First-principles data

crystal & space group & system & functional & remark & result \\
\hline
InAlN2 & R3m & +1.6% uniaxial strain along [0001], other dimensions held & revTPSS & doubtful: the gap is so narrow that the bands may be inverted & CBM effective mass 0.07 mₑ \\
ordered Mg$_{0.5}$Zn$_{0.5}$O & R3m & - & DFT-PBEsol & - & static relative permittivity 7.6 \\